Simulation summary

## dissociation of adsorbed Si₂H₆ into adsorbed SiH₃SiH₂ and H on F-precovered Mo(110) (7.1 F atoms per nm²), slab cell with a surface area of 1.12 nm²
RPBE//rev-vdW-DF2 results
remark: not checked against measurements; the layer rearranges into a higher form than its reference, and a lower one may exist; an adsorbate has partly split; an adsorbed state may be short-lived; it may split as it lands
reaction energy (each species adsorbed separately): -1.08 eV

## dissociation of adsorbed SiH₂I₂ into SiH₂I* and I* on Si-terminated CoSi₂(111)
RPBE//rev-vdW-DF2 results
remark: not checked against measurements
reaction energy (each species adsorbed separately): -1.03 eV

## cyclo[C(CHC)CHCHCHCH]_ad → CHCHCHCHCCHC_ad on the (101̄1) surface of Ru
rev-vdW-DF2 results
remark: not checked against measurements
reaction energy (each species adsorbed separately): 0.11 eV

## Mo((CH₃)₃CNH₂)(NH₂)* → Mo(NH₂)* + (CH₃)₃CNH₂* on the Mo/N-terminated β-Mo₂N(001) surface
rev-vdW-DF2 results
remark: this method puts whole depositions too far uphill
reaction energy (each species adsorbed separately): 0.04 eV

## reaction Al(dmap)I2* → AlI2* + dmap* on Al/Ni-terminated NiAl(110), dmap: 1-dimethylamino-2-propoxide
rev-vdW-DF2 results
remark: this method puts whole depositions too far uphill; a bond is so stretched that an adsorbate may be little more than its pieces
reaction energy (each species adsorbed separately): 0.50 eV

## formation of BH* and hfac* from BHOC(CF₃)(CHC(CF₃)(O))* on the (211) facet of Rh, hfac: hexafluoroacetylacetonate
r2SCAN+rVV10//rev-vdW-DF2 results
remark: not checked against measurements; the slab's lower magnetic state isn't used
reaction energy (each species adsorbed separately): -0.16 eV

## pristine tetragonal SrTiO₃(001) with SrO termination, etch step *Sr + *OH + HBr(g) → *Sr-Br + H2O(g) (HBr turning OH into H2O, with its Br going to Sr; once the site has reacted with 1 HBr), 1.21 nm² slab cell
RPBE//r2SCAN+rVV10 results
remark: not checked against measurements
reaction energy (from the separated reactants to the separated products): -1.16 eV

## the reaction AlH3Br* → AlH2Br* + H* on Al-terminated γ-TiAl(110)
rev-vdW-DF2 results
remark: this method puts whole depositions too far uphill; a bond is so stretched that an adsorbate may be little more than its pieces
reaction energy (each species adsorbed separately): -0.30 eV